Computed values

[r²SCAN] D019 La3Al, single iodine impurity atom: Al-site substitutional solution enthalpy of I = -1.31 eV, solution energy of I on the Al site at saturation = 1.30 eV, I_Al defect relaxation volume ΔV_rel = 5.0 Å^3